PET-OMat-S (machine-learned potential) predicts that ScAlSi (Cmcm, no. 63) has a V/N of 17 Å³/atom.
vdW-DF2 gives CaLaGa₄ (Imm2, no. 44) a V/N of 25 Å³/atom.
r²SCAN gives InAl₂P₂Sb (Imm2, no. 44) a V/N of 25 Å³/atom.
GGA-PBEsol predicts that Cs₂CaCd₂S₄ (C2/m, no. 12) (-2.4% axial strain in the [100] direction) has a V/N of 28 Å³/atom.